compound & symmetry & functional & remark & calculated band gap with SOC [eV] & experiment \\
\hline
orthorhombic La$_6$Co$_2$Sn & Immm, No. 71 & r²SCAN & - & 0.00 & - \\
cubic ZnInBi & F-43m, No. 216 & HSE & - & 0.00 & - \\
rhombohedral Sc$_4$Ru$_3$Sn & R-3m, No. 166 & r²SCAN & - & 0.00 & - \\
monoclinic Na$_2$UZr$_2$Se$_6$ & C2/m, No. 12 & r2SCAN+rVV10 & - & 0.00 & - \\
tetragonal CeSbN & P4/nmm, No. 129 & HSE & - & 0.00 & - \\
monoclinic GeTaTe$_6$ & C2/m, No. 12 & HSE & - & 0.00 & - \\
NiCuSb & F-43m & HSE & - & 0.00 & - \\
hexagonal NiIn$_6$Bi$_2$ & P-62m, No. 189 & r2SCAN+rVV10 & - & 0.00 & - \\
TbPt2Si & Pnma & r²SCAN & 4f levels left out & 0.00 & - \\
Na$_{3}$S$_{6}$Tl$_{2}$U & C2/m & r²SCAN & - & 0.00 & - \\
tetragonal Pt$_4$Au$_5$ & I4/mmm, No. 139 & r²SCAN & - & 0.00 & - \\
trigonal Ni$_2$PdTe$_6$ & P-31m, No. 162 & HSE & - & 0.00 & - \\
tetragonal Ba$_4$ZnTiTa$_2$O$_{12}$ & P4/mmm, No. 123 & r²SCAN & - & 1.65 & - \\
monoclinic HfTa$_2$Te$_6$ & C2/m, No. 12 & r2SCAN+rVV10 & - & 0.00 & - \\
Mg2Sb & C2/m & HSE & - & 0.00 & - \\
cubic CsNa$_4$Hg$_3$F$_{12}$ & Im-3, No. 204 & r²SCAN & - & 0.00 & - \\
orthorhombic IrGa$_2$ & Pnma, No. 62 & r²SCAN & - & 0.00 & - \\
cubic AuZn & P2$_1$3, No. 198 & r²SCAN & - & 0.00 & AuZn (CsCl type, Pm-3m): band gap = 0 eV (a metal, no gap) \\
tetragonal Ti$_2$Ni$_2$IrPtAl$_2$ & P-4m2, No. 115 & r²SCAN & - & 0.00 & - \\
monoclinic CaPt$_2$Sb$_2$ & P2$_1$/m, No. 11 & HSE & - & 0.00 & - \\
Y$_{6}$Au$_{2}$TeSe$_{3}$ & C2/m & HSE & - & 0.00 & - \\
tetragonal Sc$_3$RhIr$_2$ & P4/mmm, No. 123 & r²SCAN & - & 0.00 & - \\
TlBa5I5 & C2/m & HSE & - & 0.00 & - \\
cubic TaVMoIr & F-43m, No. 216 & r²SCAN & - & 0.00 & - \\